Calculated properties

Formula & Space group & System & Functional & Remark & Result \\
\hline
HfNbSiGeO8 & Cm & - & vdW-DF & - & density of states within about 0.4 eV of the Fermi level 0.245 states/eV per atom \\
Ta3Al3C5 & P63/mmc & at 20 GPa & LAK & - & density of states within about 0.4 eV of the Fermi level 0.210 states/eV per atom \\
FeSb & P63/mmc & spins ferromagnetic & DFT (PBE) & - & density of states within about 0.4 eV of the Fermi level 0.974 states/eV per atom; spin polarisation near the Fermi level -42.63 %; largest spin moment on one atom 1.395 μB \\
PtGa4 & Fmmm & - & r2SCAN meta-GGA & - & density of states within about 0.4 eV of the Fermi level 0.362 states/eV per atom \\
NbW2ReS8 & Pmm2 & -1.6% biaxial strain in the (010) plane & GFN1-xTB (tight binding) & doubtful: it relaxed to a cell whose proportions differ from the given one's by over 8% & density of states within about 0.4 eV of the Fermi level 0.466 states/eV per atom; energy relative to the unstrained cell 4.640 meV/atom; mean in-plane stress, positive in tension -2.891 GPa \\
ZrNb5N6 & C2/m & - & optB88-vdW & - & density of states within about 0.4 eV of the Fermi level 0.450 states/eV per atom \\
Y2CuGa8 & P4/mmm & -0.5% uniaxial strain along [100] & r2SCAN meta-GGA & - & density of states within about 0.4 eV of the Fermi level 0.350 states/eV per atom; energy relative to the unstrained cell 0.136 meV/atom; uniaxial stress, positive in tension -0.553 GPa \\
ZrTi6N7 & C2/m & - & DFT (PBE) & - & density of states within about 0.4 eV of the Fermi level 0.408 states/eV per atom \\
InB3N4 & C2/m & - & r2SCAN+rVV10 & - & density of states within about 0.4 eV of the Fermi level 0.091 states/eV per atom \\
ordered Hf0.5Ti0.5NbO4 & Cmm2 & - & DFT (PBEsol) & doubtful & density of states within about 0.4 eV of the Fermi level 0.474 states/eV per atom; spin polarisation near the Fermi level 37.98 % \\
ZrPt6Si6 & P6/mmm & - & DFT (PBEsol) & - & density of states within about 0.4 eV of the Fermi level 0.488 states/eV per atom \\
GeSi7C7Sn & P3m1 & - & DFT (PBEsol) & - & density of states within about 0.4 eV of the Fermi level 0.138 states/eV per atom \\